We ran r²SCAN on a regular Si-O bond near the interface of SiO2 on the polar faces of 4H-SiC (1.7 Å into the amorphous SiO2 from interface 1, the Si face, (0001), of 4H-SiC against SiO2, total charge 0, reaction: among the atoms of Si-O + HF, a step that breaks F-H and forms Si-F and O-H) (remark: one path at one site in one model; not checked against measurements) and found that its EIS relative to neutral site + HF(g) is 0.30 eV and its EFS − E(site⁰) − E(HF, gas) is 1.20 eV.
When InGaZnO4 (R3m) with W on 4% of the In sites (4.9×10²⁰ cm⁻³) (crystal with Ga and Zn in separate layers, periodic array of neutral dopants, at the undoped r2SCAN lattice, site symmetry 3m, no spin-orbit coupling) is calculated with LAK on r²SCAN geometries (remark: not checked against measurements; dopant states pin the Fermi level, so the carrier count is an estimate), the valence-band shift ΔEv relative to the undoped crystal, aligned at the host cores is -0.002 eV, the valence-band-edge spectral weight after doping is 99 %, the projection of the VBM state onto W is 0.0 %, the Ev(minority spin) − Ev(majority spin) is 0.001 eV, the energy shift of the bottom of the conduction band on doping, with the cores of the host atoms lined up is 0.001 eV and the spectral weight retained by the conduction band edge is 87 %.